Computed values

PBEsol on HSE06 geometries predicts that C on N's site next to interstitial H in wurtzite AlN in P63mc (charge +1, spin 1/2, about Cs symmetry, nucleus: Al with 3 N at 1.83 to 1.88 Å, 1 H at 1.97 Å and 1 C at 2.03 Å, 2.03 Å from the atom with the most spin, mean of 2 alike) has a ²⁷Al nuclear quadrupole coupling constant (NQCC) of 6.82 MHz and an integrated spin magnetization in the atom's Voronoi volume of 0.009 electrons.
HSE06 gives the (F_O + v_Al) complex in alpha-Al2O3 (charge 0, spin 1, about C1 symmetry, nucleus: Al with 6 O at 1.85 to 1.99 Å, 1.86 Å from the atom with the most spin) a ²⁷Al nuclear quadrupole coupling constant (NQCC) of -2.11 MHz, an EFG asymmetry (V_xx − V_yy)/V_zz of 0.57, an integrated spin magnetization in the atom's Voronoi volume of -0.004 electrons, a s-orbital spin population in the atom's PAW sphere of -0.002 electrons and a p contribution to the site's PAW-sphere spin magnetisation of -0.004 electrons.